* YScCS (#186): DFT (r2SCAN) distance to the next valence band 0.00 eV
* barium gallium fluoride (Ba5Ga6F2) (#165): DFT (r2SCAN) distance to the next valence band 0.08 eV
* sodium strontium technetium oxide (Na3Sr3TcO8) (#166): DFT (r2SCAN) distance to the next valence band 0.00 eV
* potassium molybdenum phosphide (K6MoP4) (#186): r2SCAN+rVV10 distance to the next valence band 0.00 eV
* calcium tin sulfide (Ca2SnS4) (#65): r2SCAN+rVV10 distance to the next valence band 0.13 eV
* thulium zinc phosphide (TmZn3P3) (#194): DFT (r2SCAN) distance to the next valence band 0.00 eV
* bismuth scandium molybdenum oxide (Bi3ScMo2O12) (#15): DFT (r2SCAN) distance to the next valence band 0.00 eV
* lead tantalum oxide (PbTa4O11) (#155): DFT (r2SCAN) distance to the next valence band 0.00 eV